Simulation summary

r2SCAN on r2SCAN+rVV10 geometries run on Y dopant on the Al sublattice at the (10-10)-plane 180° domain wall in wurtzite AlN, zigzag inversion domain boundary (IDB*), charge state q = 0, one defect per 93 Å² of wall (remark: not checked against measurements) finished: energy of attraction between the defect and the domain wall (negative if they repel) = 0.052 eV, absolute domain-to-domain energy difference of the defect = 0.000 eV
PBEsol on r2SCAN+rVV10 geometries run on a vacancy of O at the 180° domain wall on (010) in polar orthorhombic (Pca21) Hf0.5Zr0.5O2, with the tetragonal pattern kept and the polar layers in register, cations ordered in planes that alternate along c, charge 0, defect at (0.25, 0.25, 0.25) of the non-polar parent's cell, 4-fold O site, one defect per 53 Å² of wall (remark: not checked against measurements) finished: energy of attraction between the defect and the domain wall (negative if they repel) = -0.003 eV, absolute domain-to-domain energy difference of the defect = 0.030 eV
PBEsol on r2SCAN+rVV10 geometries run on a vacancy of O at the 180° domain wall on (100) in polar orthorhombic (Pca21) HfO2, with the tetragonal pattern kept and the polar layers in register, charge +2, defect at (0.25, 0.75, 0.25) of the non-polar parent's cell, 3-fold O site, one defect per 51 Å² of wall (remark: not checked against measurements; the defect changes its form as the wall passes; a layer can be half reversed, so the wall's places are only nominal; the wall slides freely from some places; the fixed cell favours places midway through a step; the wall is held partway through a step, so it depends on the defects' spacing; uncorrected for its images' field, which can attract the wall) finished: energy of attraction between the defect and the domain wall (negative if they repel) = 0.565 eV
r2SCAN on r2SCAN+rVV10 geometries run on Sn in place of Al at the 180° domain wall on (10-10) in wurtzite AlN, the zigzag inversion boundary IDB*, charge +1, one defect per 93 Å² of wall (remark: not checked against measurements; uncorrected for its images' field, which can attract the wall) finished: energy of attraction between the defect and the domain wall (negative if they repel) = 0.015 eV, absolute domain-to-domain energy difference of the defect = 0.000 eV
HSE06 on r2SCAN+rVV10 geometries run on Mg_Al–O_N complex at the 180° domain wall lying in the (10-10) plane of wurtzite AlN, (10-10) IDB*, defect charge q = 0, sites (0.333, 0.667, 0) and (0.333, 0.667, -0.5) referred to the non-polar parent structure, wall area per defect 93 Å² (remark: not checked against measurements) finished: energy of attraction between the defect and the domain wall (negative if they repel) = -0.024 eV, absolute domain-to-domain energy difference of the defect = 0.512 eV
r2SCAN+rVV10 run on polar orthorhombic Pca2₁ HfO2 with La on an Hf site paired with a vacant O site at the 180° domain wall on (010), Pbca-like wall with tetragonal mode reversed and polar layers in registry, q = +1, defect pair at (0, 0, 0) and (0.25, -0.25, 0.25) in the nonpolar parent cell, 3-fold coordinated O site, one pair per 53 Å² of wall (remark: not checked against measurements; the defect's form is only metastable; uncorrected for its images' field, which can attract the wall) finished: energy of attraction between the defect and the domain wall (negative if they repel) = 0.068 eV, absolute domain-to-domain energy difference of the defect = 0.000 eV
r2SCAN on r2SCAN+rVV10 geometries run on P dopant on the N sublattice at the (11-20)-plane 180° domain wall in wurtzite AlN, inversion boundary with armchair structure, defects carrying charge 0, one in each 107 Å² of the wall plane (remark: not checked against measurements) finished: energy of attraction between the defect and the domain wall (negative if they repel) = 0.029 eV, absolute domain-to-domain energy difference of the defect = 0.000 eV
PBEsol on r2SCAN+rVV10 geometries run on a vacancy of O at the 180° domain wall on (100) in tetragonal PbTiO3, with a and b clamped to SrTiO3, charge +2, defect at (0.5, 0.5, 0) of the non-polar parent's cell, one defect per 65 Å² of wall (remark: not checked against measurements; the defect partly reverses its neighbours; uncorrected for its images' field, which can attract the wall) finished: energy of attraction between the defect and the domain wall (negative if they repel) = 0.222 eV, absolute domain-to-domain energy difference of the defect = 0.002 eV
HSE06 on r2SCAN+rVV10 geometries run on V_O at the 180° (100) domain wall in orthorhombic Pca2_1 ZrO2, wall without tetragonal-mode reversal or polar-layer shift, one q = +2 defect per 51 Å² of wall, located at (0.25, 0.75, 0.25) in the non-polar parent cell, 3-fold O site (remark: not checked against measurements; the defect changes its form as the wall passes; a layer can be half reversed, so the wall's places are only nominal; the wall slides freely from some places; the fixed cell favours places midway through a step; uncorrected for its images' field, which can attract the wall) finished: energy of attraction between the defect and the domain wall (negative if they repel) = 0.441 eV
LDA on r2SCAN+rVV10 geometries run on polar orthorhombic Pca2₁ ZrO2 with Al on an Zr site paired with a vacant O site at the 180° domain wall on (010), no sign change of the tetragonal order parameter at the wall, polar sheets in register, charge +1 defect at (x, y, z) = (0, 0, 0) and (-0.25, -0.25, 0.25) of the nonpolar parent cell, 3-fold O site, one such defect every 54 Å² of wall (remark: not checked against measurements; the wall slides freely from some places; uncorrected for its images' field, which can attract the wall) finished: energy of attraction between the defect and the domain wall (negative if they repel) = 0.991 eV
LDA on r2SCAN+rVV10 geometries run on a vacancy of Ba paired with a vacancy of O at the 180° domain wall on (100) in tetragonal BaTiO3, with a and b clamped to SrTiO3, charge 0, defect at (0, 0, 0) and (-0.5, -0.5, 0) of the non-polar parent's cell, one defect per 65 Å² of wall (remark: not checked against measurements; the defect partly reverses its neighbours) finished: energy of attraction between the defect and the domain wall (negative if they repel) = 0.061 eV, absolute domain-to-domain energy difference of the defect = 0.000 eV
PBEsol on r2SCAN+rVV10 geometries run on Ti in place of Hf at the 180° domain wall on (100) in polar orthorhombic (Pca21) HfO2, with the tetragonal pattern reversed and the polar layers in register, charge 0, defect at (0, 0, 0) of the non-polar parent's cell, one defect per 51 Å² of wall (remark: not checked against measurements) finished: energy of attraction between the defect and the domain wall (negative if they repel) = 0.128 eV, absolute domain-to-domain energy difference of the defect = 0.000 eV
LDA on r2SCAN+rVV10 geometries run on substitutional Ba on the Pb site at the 180° domain wall lying in the (100) plane of tetragonal PbTiO3, epitaxially strained to SrTiO3 (a and b fixed), charge state q = 0, defect at fractional coordinates (0, 0, 0) of the non-polar parent cell, one defect per 65 Å² of wall (remark: not checked against measurements) finished: energy of attraction between the defect and the domain wall (negative if they repel) = 0.158 eV, absolute domain-to-domain energy difference of the defect = 0.002 eV
r2SCAN+rVV10 run on polar orthorhombic Pca2₁ HfO2 with Al on an Hf site paired with a vacant O site at the 180° domain wall on (010), Pbca-like wall with tetragonal mode reversed and polar layers in registry, q = +1, defect pair at (0, 0, 0) and (-0.25, -0.25, 0.25) in the nonpolar parent cell, 3-fold coordinated O site, one pair per 53 Å² of wall (remark: not checked against measurements; the wall slides freely from some places; uncorrected for its images' field, which can attract the wall) finished: energy of attraction between the defect and the domain wall (negative if they repel) = 0.031 eV
HSE06 on r2SCAN+rVV10 geometries run on Hf in place of Al at the 180° domain wall on (21-30) in wurtzite AlN, an IDB* with a kink every 2½ cells, whose step moves those kinks, at -2% biaxial strain across the polar axis, charge +1, one defect per 81 Å² of wall (remark: not checked against measurements; uncorrected for its images' field, which can attract the wall) finished: energy of attraction between the defect and the domain wall (negative if they repel) = 0.022 eV, absolute domain-to-domain energy difference of the defect = 0.000 eV
r2SCAN+rVV10 run on substitutional gadolinium at the Hf site in the 180° polarization domain wall lying on (100) in Pca2_1 HfO2, defect at (0.5, 0, 0.5) of the nonpolar prototype cell, charge state -1, one per 51 Å² of a wall that preserves the tetragonal pattern and polar-layer registry (remark: not checked against measurements; the fixed cell favours places midway through a step; uncorrected for its images' field, which can attract the wall) finished: energy of attraction between the defect and the domain wall (negative if they repel) = 0.041 eV